DFT results

| compound | symmetry | theory | electronic DOS in a window of about ±0.4 eV centered on the Fermi energy [states/eV per atom] |
|---|---|---|---|
| ordered Ta$_{0.5}$Nb$_{0.5}$C | P$\bar{6}$ | GGA-PBE | 0.514 |